the gas-phase silylation Nb(CH3O)5 + SiH4 → Nb(CH3O)4(SiH3) + CH3OH was studied in ωB97X-D3(BJ), where its Nb-Si distance (new bond, first product) equals 2.61 Å, its Mayer bond index for the Nb-Si bond formed in the first product equals 0.94, its Hirshfeld partial charge on the Nb atom of the first product equals 0.85 e, its r(H–O) for the bond formed in the second product equals 0.96 Å and its Mayer bond order of the new H-O bond in the second product equals 0.98.
Within ωB97X-D3(BJ), the gas-phase silylation reaction Nb(N(CH3)2)5 + SiH4 → Nb(N(CH3)2)4(SiH3) + HN(CH3)2 is found to have a Nb-Si distance (new bond, first product) of 2.62 Å, a Mayer bond index for the Nb-Si bond formed in the first product of 0.95, a Hirshfeld partial charge on the Nb atom of the first product of 0.73 e, a r(H–N) for the bond formed in the second product of 1.01 Å and a Mayer bond order of the new H-N bond in the second product of 0.98.
the gas-phase formation of Nb(SiH3)Br4 and HBr from NbBr5 and SiH4 by silylation was studied in ωB97X-D3(BJ), where its Nb-Si distance (new bond, first product) equals 2.60 Å, its Mayer bond index for the Nb-Si bond formed in the first product equals 0.94, its Hirshfeld partial charge on the Nb atom of the first product equals 0.53 e, its r(H–Br) for the bond formed in the second product equals 1.42 Å and its Mayer bond order of the new H-Br bond in the second product equals 0.99.
Within ωB97X-D3(BJ), the gas-phase formation of Nb(SiH3)Br4 and SiH3Br from NbBr5 and Si2H6 by silylation is found to have a Nb-Si distance (new bond, first product) of 2.60 Å, a Mayer bond index for the Nb-Si bond formed in the first product of 0.94, a Hirshfeld partial charge on the Nb atom of the first product of 0.53 e, a r(Si–Br) for the bond formed in the second product of 2.21 Å, a Mayer bond order of the new Si-Br bond in the second product of 1.13 and a Hirshfeld (stockholder) charge on the second product's Si atom of 0.31 e.